Simulation summary

r²SCAN+D3(BJ)-ATM gives the (0 1 0) face of monoclinic Ca<sub>2</sub>LaTaO<sub>6</sub> (No. 12) (film 8.8 angstroms in thickness) (remark: doubtful: the cells may differ in a second way, such as a distortion that only some of them made, so their differences needn't come from the stated change) a surface energy of 1.54 J m⁻². DFT (r2SCAN) predicts that Sr on the Ba site (Sr<sub>Ba</sub>) in rhombohedral BaPtGa<sub>2</sub> (No. 166) (1/8 substitution) has an energy of substitution of 0.07 eV.